DFT results

* LiScPdGe (F-43m, #216): DFT (r2SCAN) volume 15.3 Å³ per atom
* Fe2V2O7 (C2/m, #12): r2SCAN+U electron mass (at 8° from [10−1]) 2.5 m_e, electron mass (along b) 6.6 m_e, electron mass (at 7° from [101]) 7.3 m_e
* C13H9NO3 (P-1, #2): r2SCAN+SOC valence spin splitting 0.00 meV, valence spin splitting coefficient α 0.00 eV Å, conduction spin splitting 0.00 meV, conduction spin splitting coefficient α 0.00 eV Å
* GdVO3 (Pnma): hybrid DFT (HSE06) calculated band gap 2.33 eV